DFT results

Pt3Al (space group Fm-3m), on the lattice of Cu3Al by GGA-PBEsol (remark: without LO-TO splitting) -> highest phonon wavenumber at q = 0 (without LO–TO splitting) 360 cm⁻¹
tetragonal KBiSn₂O₆ (space group P4mm) by HSE (remark: without LO-TO splitting) -> highest phonon wavenumber at q = 0 (without LO–TO splitting) 763 cm⁻¹
tetragonal ordered Ga₀.₅Al₀.₅Sb (space group P4̄m2) by r2SCAN+D3(BJ) (remark: doubtful: it includes the strain energy of another functional's geometry) -> formation energy -0.22 eV per atom
rhombohedral SnPb₃O₆ (space group R3) by HLE17 -> harmonic average of the effective mass of holes over crystal directions 1.410 m0
orthorhombic InAl₂As₃ (space group Imm2), under biaxial strain of -3.6% in the (001) plane, other dimensions fixed by r²SCAN -> calculated band gap 1.50 eV
monoclinic ordered Hg₀.₂Zn₀.₈Se₀.₂Te₀.₈ (space group Cm) by PET-OMAD-S (machine-learned potential) -> bulk modulus 48 GPa
cubic ZrAuPdAl (space group F4̄3m) by r²SCAN -> volumetric mass density 10.12 g/cm^3, nearest-neighbor distance averaged over all atoms 2.822 Å, cell parameter a 6.516 Å, avg. NN distance at the Au site (12 neighbors) 2.967 Å
orthorhombic Ca₂PF (space group Pmmn), under biaxial strain of +3% in the (001) plane, other dimensions fixed by evGW0@r2SCAN -> calculated band gap 2.63 eV
tetragonal Cu₂HgO₄ (space group I4₁/amd), at the lattice parameters of Cu₂ZnO₄ by DFT-LDA (remark: doubtful: the gap is so narrow that the bands may be crossed or inverted) -> calculated E_g^dir 0.568 eV
rhombohedral Cs₂AuI (space group R3̄m) by SevenNet-0 (machine-learned potential) -> formation energy -1.01 eV per atom
tetragonal Hf₄RhAg (space group P4/mmm) by r²SCAN -> average volume per atom 19.6 Å³ per atom
monoclinic ordered Mo₀.₅W₀.₅GeSi (space group C2/m) by GGA-PBEsol -> electronic DOS in a window of about ±0.2 eV centered on the Fermi energy 0.156 states/eV per atom, G_H 171.9 GPa, VRH-averaged elastic modulus E 403.2 GPa, polarization-averaged intraband plasma energy 2.588 eV, orientationally averaged ρλ figure of merit 43.04 10⁻¹⁶ Ω m², Poisson's ratio from the Hill-averaged bulk and shear moduli 0.173
Cu2AlGa3O8 (space group R-3m) by r²SCAN -> average volume per atom 10.1 Å³ per atom
rhombohedral Sr₃Zn₃Bi₂AsH₃ (space group R3) by DFT-LDA -> bulk modulus 56 GPa
monoclinic Cd₃BiI₃ (space group Pm) by r²SCAN -> m_e* 0.09 m0
orthorhombic ordered LaAuZn₂In₀.₅Ga₀.₅ (space group C222) by r²SCAN -> electronic DOS in a window of about ±0.4 eV centered on the Fermi energy 0.587 states/eV per atom, highest phonon frequency at q = 0 for the cell used in the calculation 219.2 cm⁻¹